DFT results

[r2SCAN+rVV10] tetragonal Sr5Sb3F [I4/mcm, No. 140]: mean atomic volume = 32.4 Å³/atom
[r2SCAN] CrFe2Pt8 [C2/m]: mean atomic volume = 14.7 Å³/atom